1. Sr2HfTe4 (Pbam): PET-OMat-S (machine-learned potential) lowest zone-center optical phonon frequency (negative if imaginary) -34.99 cm⁻¹
2. ordered Sn$_{0.5}$Ge$_{0.5}$Se$_2$ (C2/m), under biaxial strain of -0.75% in the (100) plane: BEEF-vdW lowest zone-center optical phonon frequency (negative if imaginary) 67.61 cm⁻¹
3. MgAg3B (P63/mmc): DFT (PBEsol) bulk modulus K 110 GPa
4. MgAuIn (F$\bar{4}$3m), constrained to the MgPtIn lattice: optPBE-vdW computed E$_g$ 0.00 eV
5. ZrNbMo$_2$Ge$_2$ (P4mm): HSEsol computed E$_g$ 0.00 eV
6. SrMg4InPd2 (Immm): SevenNet-0 (machine-learned potential) (remark: doubtful: the cell and its end members may not have kept one structure) ΔE$_{mix}$ vs. Immm SrMg$_5$Pd$_2$ and Immm SrIn$_5$Pd$_2$ -18.33 meV per atom
7. Mg$_2$CdZnS$_4$ (Amm2): r2SCAN+D3(BJ)-ATM (remark: doubtful: it includes the strain energy of another functional's geometry) formation enthalpy -1.30 eV atom⁻¹
8. Au$_2$Ni$_2$AsP (P4mm): DFT (PBEsol) bulk resistivity × MFP, c direction 10.78 10⁻¹⁶ Ω m²